* amorphous SiO2 after drying, with 1.4 free OH/nm² and exposed, strained Si centers, surface O atom (bonded to Si, and to Si of the adsorbate; 0.9 Å below the adsorbate-free surface's top heavy atom) beside reacted SiH(NMe2)3 (split into C4H13N2Si (on O) and C2H6N (on Si)), θ = 0.69 nm⁻²: r2SCAN+rVV10 (remark: one small patch, and a learned potential made the glass; the surface is metastable, as it has a lower form; other products may be lower) bond length O-Si 1.61 Å, bond length O-Si (to the adsorbate) 1.64 Å